Calculated properties

Compound & Case & Method & Remark & Specific surface energy (mean of both faces, relative to the crystal and free NH3 and H2O at 0 K) [J/m2] & Relative energy (references: monoclinic P21/c bulk, free NH3 and free H2O, 0 K) [meV per cation] & Bulk energy of the parent phase with respect to monoclinic P21/c bulk [meV per cation] & Reaction energy relative to the bare film per O replaced by NH, with NH3 consumed and H2O released (negative if favorable) [eV] \\
\hline
a free-standing (112) film of 8 cation layers cut from tetragonal (P42/nmc) HfO2 & indexed on a 3.6 × 3.6 × 5.2 Å cell, with 3 × (O replaced by NH) on each face per 36 Å² cell & one-shot HSE06 on r2SCAN+rVV10 orbitals and geometries & not checked against measurements & 2.7 & 907.5 & 155.5 & 0.725 \\